[r²SCAN+rVV10] lone Pt adatom on Mo(110) with 0.5 ML of O preadsorbed at threefold hollows in a (2×1) pattern, reacted surface configurations included (remark: this method missed its lab check; may include a change of the surface itself; it reacts with the surface, and a lower structure may well be missing): −E_ads, relative to the free atom (positive for stable adsorption) = 5.68 eV
[rev-vdW-DF2] isolated Pd adatom on clean wurtzite ZnO(10-10), prior to any reaction with the substrate (remark: the same calculation in r2SCAN+rVV10 missed its lab check): −E_ads, relative to the free atom (positive for stable adsorption) = 1.96 eV
[r²SCAN+rVV10] Sb_1 on Ag(111), prior to any reaction with the substrate (remark: this method missed its lab check): −E_ads, relative to the free atom (positive for stable adsorption) = 2.69 eV
[DFT-PBEsol] individual Sn atom on an uncovered TiC(100) substrate, prior to any reaction with the substrate (remark: the same calculation in r2SCAN+rVV10 missed its lab check; the program warned about an electronic state): −E_ads, relative to the free atom (positive for stable adsorption) = 3.05 eV
[r²SCAN+rVV10] individual Al atom on an uncovered TaC(100) substrate, prior to any reaction with the substrate (remark: this method missed its lab check): −E_ads, relative to the free atom (positive for stable adsorption) = 3.35 eV
[r²SCAN+rVV10] single Nb atom on pristine α-Al2O3(0001), prior to any reaction with the substrate (remark: this method missed its lab check): −E_ads, relative to the free atom (positive for stable adsorption) = 3.18 eV
[HSE06+D3(BJ)//r²SCAN+rVV10] isolated Sb adatom on H-terminated 4H-SiC(0001) (one H per topmost Si), prior to any reaction with the substrate (remark: the same calculation in r2SCAN+rVV10 missed its lab check; rests on an intact structure that is metastable against reacting with the surface): −E_ads, relative to the free atom (positive for stable adsorption) = 0.27 eV
[HSE06+D3(BJ)//r²SCAN+rVV10] a single Pd adatom on monolayer MoSe2, unreacted with the surface (remark: the same calculation in r2SCAN+rVV10 missed its lab check): −E_ads, relative to the free atom (positive for stable adsorption) = 2.21 eV